MoMnPb2Sn2 (C222, orthorhombic)
functional: DFT-PBE
magnetic moment: 0.17 μB/atom

MnNiTe2 (P-3m1)
functional: DFT-PBE
magnetic moment: 0.82 μB/atom